{"formula": "interstitial Zr inside the layer in free-standing monolayer 1T-ZrSe2", "xc": "rev-vdW-DF2", "remark": "a shallow level, mostly set by the cell's size; depends on the cell's size; the same atoms are lower as another defect; such values missed their lab check", "charge-state transition level (1+/0) referenced to the VBM [eV]": 0.33, "charge-state transition level (1+/0) under the CBM [eV]": 0.12, "vacuum-referenced (+1/0) charge transition level [eV]": -5.43}
{"formula": "Ni on W's site in free-standing monolayer 2H-WSe2", "xc": "r2SCAN+rVV10", "remark": "such values missed their lab check", "charge-state transition level (1-/2-) referenced to the VBM [eV]": 1.98, "charge-state transition level (1-/2-) under the CBM [eV]": -0.28, "vacuum-referenced (-1/-2) charge transition level [eV]": -3.37}
{"formula": "beta-Ga2O3", "sg": "#12", "case": "Cr substituting for Ga (CrGa), Ga sublattice position coordinated by 6 O atoms, mean separation 2.00 Å, total spin magnetization 1 μB (charge state +2), 2 μB (charge state +1), metastable state of the +2 defect", "xc": "DD-r2SCAN", "remark": "may be a broken-symmetry spin state", "charge-state transition level (2+/1+) referenced to the VBM [eV]": 0.75, "charge-state transition level (2+/1+) under the CBM [eV]": 4.79}
{"formula": "wurtzite AlN", "sg": "#186", "case": "Y substituting for Al (YAl), lowest formation energy configuration for each q", "xc": "hybrid DFT (HSE06)", "remark": "not checked against measurements", "charge-state transition level (1+/0) referenced to the VBM [eV]": 0.10, "rate of change with pressure of ET − EV for the (+1/0) level [meV/GPa]": 1, "pressure coefficient of the depth of the (+1/0) charge transition level below the conduction band edge [meV/GPa]": 42}
{"formula": "vacancy of In beside a vacancy of Se in free-standing monolayer InSe", "xc": "r2SCAN+rVV10 with spin–orbit coupling", "remark": "such values missed their lab check", "charge-state transition level (2+/1+) referenced to the VBM [eV]": -0.81, "charge-state transition level (2+/1+) under the CBM [eV]": 2.85, "vacuum-referenced (+2/+1) charge transition level [eV]": -7.05, "charge-state transition level (1+/0) referenced to the VBM [eV]": 0.77, "charge-state transition level (1+/0) under the CBM [eV]": 1.27, "vacuum-referenced (+1/0) charge transition level [eV]": -5.47}
{"formula": "sinoite (Si2ON2)", "case": "Ce substituting for Si (CeSi)", "xc": "DD-RSH-CAM", "remark": "less sure for a partly filled d or f shell; a charge may not be stable; the host's gap may be too wide; not checked against measurements", "charge-state transition level (1-/2-) referenced to the VBM [eV]": 7.19, "charge-state transition level (1-/2-) under the CBM [eV]": 0.92, "charge-state transition level (2-/3-) referenced to the VBM [eV]": 7.19, "charge-state transition level (2-/3-) under the CBM [eV]": 0.92}
{"formula": "diamond cubic Si", "sg": "Fd-3m", "case": "Zn on Si's site next to interstitial Cu, in its lowest form at each charge", "xc": "DD-r2SCAN", "remark": "the spin is unsure", "charge-state transition level (1+/0) referenced to the VBM [eV]": 0.06, "rate of change with pressure of ET − EV for the (+1/0) level [meV/GPa]": -4, "pressure coefficient of the depth of the (+1/0) charge transition level below the conduction band edge [meV/GPa]": -13}
{"formula": "cubic AlSb", "sg": "#216", "case": "Te substituting for Sb (TeSb)", "xc": "hybrid DFT (HSE06)", "remark": "a charge may not be stable; spin-orbit coupling matters here, and is left out; this method missed its lab check", "charge-state transition level (1+/1-) referenced to the VBM [eV]": 1.69, "charge-state transition level (1+/1-) under the CBM [eV]": 0.07}
{"formula": "4H-SiC", "sg": "P63mc", "case": "interstitial Au, net spin 1 μB at charge +2 and 0 μB at charge +1, in a metastable form at charge +1", "xc": "hybrid DFT (HSE06)", "charge-state transition level (2+/1+) referenced to the VBM [eV]": 0.48, "charge-state transition level (2+/1+) under the CBM [eV]": 2.66}
{"formula": "GeAsSe", "sg": "Pnna", "case": "H on Se's site", "xc": "hybrid DFT (HSE06)", "remark": "a charge may not be stable; this method missed its lab check", "charge-state transition level (1+/0) referenced to the VBM [eV]": 1.11, "charge-state transition level (1+/0) under the CBM [eV]": 1.20, "charge-state transition level (0/1-) referenced to the VBM [eV]": 1.31, "charge-state transition level (0/1-) under the CBM [eV]": 1.00}
{"formula": "ferroelectric NbLiO3", "sg": "#161", "case": "W substituting for Li (WLi)", "xc": "G₀W₀@r2SCAN + r2SCAN relaxation energies", "remark": "spin-orbit coupling matters here, and is left out; less sure for a partly filled d or f shell; an unsure finite-size correction; the host's gap is unsure; not converged with the cell's size; not checked against measurements", "charge-state transition level (5+/4+) referenced to the VBM [eV]": 3.49}
{"formula": "α-Si3N4", "case": "Br substituting for N (BrN), Wyckoff 6c, CN = 3 (Si), d_avg = 1.73 Å", "xc": "DD-RSH-CAM", "remark": "a charge may not be stable; the carriers may be the host's own", "charge-state transition level (2-/3-) referenced to the VBM [eV]": 6.54, "charge-state transition level (2-/3-) under the CBM [eV]": 0.71, "charge-state transition level (3-/4-) referenced to the VBM [eV]": 6.74, "charge-state transition level (3-/4-) under the CBM [eV]": 0.51}
{"formula": "monoclinic ordered Ga0.125Al0.875N", "sg": "#8", "case": "Zn interstitial (Zn_i), ordered phase of the alloy", "xc": "G₀W₀@r2SCAN + r2SCAN relaxation energies", "remark": "a charge may not be stable; a lower state may be missing; the host's gap may be too narrow; not converged with the cell's size; not checked against measurements", "charge-state transition level (0/2-) referenced to the VBM [eV]": 5.48}
{"formula": "intralayer interstitial Si_i in unsupported monolayer MoSi2N4", "xc": "r2SCAN+rVV10", "remark": "the same atoms are lower as another defect; such values missed their lab check", "charge-state transition level (1+/0) referenced to the VBM [eV]": 0.37, "charge-state transition level (1+/0) under the CBM [eV]": 1.54, "vacuum-referenced (+1/0) charge transition level [eV]": -5.11, "charge-state transition level (0/1-) referenced to the VBM [eV]": 2.11, "charge-state transition level (0/1-) under the CBM [eV]": -0.21, "vacuum-referenced (0/-1) charge transition level [eV]": -3.36}
{"formula": "alpha-Al2O3", "sg": "R-3c", "case": "interstitial Fe", "xc": "r2SCAN with HSE06 band edges", "remark": "a lower state may be missing; less sure for a partly filled d or f shell; an unsure finite-size correction; the carriers may be the host's own; a charge may not be stable; the host's gap may be too narrow", "charge-state transition level (4+/3+) referenced to the VBM [eV]": 0.57, "charge-state transition level (4+/3+) under the CBM [eV]": 7.54}
{"formula": "one In interstitial in carbon-doped oxide (SiCOH) with a methyl-to-Si ratio of 1/3", "case": "mean of per-cell minimum-energy sites", "xc": "PBEsol on r2SCAN geometries", "remark": "not checked against measurements; the glass is a bond-switching model; inside a band", "charge-state transition level (2+/1+) referenced to the VBM [eV]": -0.56}
{"formula": "zinc-blende Ge0.5Si0.5", "case": "Li substituting for Si (LiSi)", "xc": "DD-RSH-CAM", "charge-state transition level (0/1-) referenced to the VBM [eV]": 0.38, "charge-state transition level (0/1-) under the CBM [eV]": 0.63, "charge-state transition level (1-/2-) referenced to the VBM [eV]": 0.65, "charge-state transition level (1-/2-) under the CBM [eV]": 0.36}
{"formula": "ZrSiO4", "sg": "I41/amd", "case": "As on O's site", "xc": "r2SCAN with HSE06 band edges", "remark": "the host's gap may be too narrow; this method missed its lab check", "charge-state transition level (1+/0) referenced to the VBM [eV]": 3.24, "charge-state transition level (1+/0) under the CBM [eV]": 3.21, "charge-state transition level (0/1-) referenced to the VBM [eV]": 4.12, "charge-state transition level (0/1-) under the CBM [eV]": 2.33}
{"formula": "cubic diamond (C)", "case": "Mg at a substitutional site (MgC), lowest formation energy configuration for each q", "xc": "DD-r2SCAN", "charge-state transition level (1-/2-) referenced to the VBM [eV]": 3.10, "rate of change with pressure of ET − EV for the (-1/-2) level [meV/GPa]": 2, "pressure coefficient of the depth of the (-1/-2) charge transition level below the conduction band edge [meV/GPa]": 3}
{"formula": "cubic CaF2", "sg": "#225", "case": "vanadium substituting for Ca", "xc": "r2SCAN with HSE06 band edges", "remark": "less sure for a partly filled d or f shell; an unsure finite-size correction; the carriers may be the host's own; a charge may not be stable; the host's gap may be too narrow; this method missed its lab check", "charge-state transition level (3+/2+) referenced to the VBM [eV]": 1.42, "charge-state transition level (3+/2+) under the CBM [eV]": 8.02}
{"formula": "rhombohedral YOF", "sg": "#166", "case": "S substituting for F (SF)", "xc": "G₀W₀@r2SCAN + r2SCAN relaxation energies", "remark": "an unsure finite-size correction; the host's gap may be too narrow; not converged with the cell's size; not checked against measurements", "charge-state transition level (5+/1+) referenced to the VBM [eV]": 2.24}
{"formula": "tungstenite (WS2)", "sg": "#194", "case": "Si interstitial (Si_i)", "xc": "r2SCAN+rVV10 with HSE06 band edges", "remark": "a lower state may be missing", "charge-state transition level (2+/1+) referenced to the VBM [eV]": 0.83, "charge-state transition level (2+/1+) under the CBM [eV]": 0.75}
{"formula": "rutile TiO2", "sg": "#136", "case": "Cu substituting for Ti (CuTi)", "xc": "hybrid DFT (HSE06)", "remark": "less sure for a partly filled d or f shell; the host's gap is unsure; this method missed its lab check", "charge-state transition level (1-/2-) referenced to the VBM [eV]": 0.95, "charge-state transition level (1-/2-) under the CBM [eV]": 2.46, "charge-state transition level (2-/3-) referenced to the VBM [eV]": 2.92, "charge-state transition level (2-/3-) under the CBM [eV]": 0.49}
{"formula": "O atom at an interstitial site inside a suspended 2H-MoSe2 monolayer", "xc": "r2SCAN+rVV10", "remark": "such values missed their lab check", "charge-state transition level (1+/0) referenced to the VBM [eV]": -0.26, "charge-state transition level (1+/0) under the CBM [eV]": 1.83, "vacuum-referenced (+1/0) charge transition level [eV]": -5.84, "charge-state transition level (0/1-) referenced to the VBM [eV]": 1.84, "charge-state transition level (0/1-) under the CBM [eV]": -0.27, "vacuum-referenced (0/-1) charge transition level [eV]": -3.74}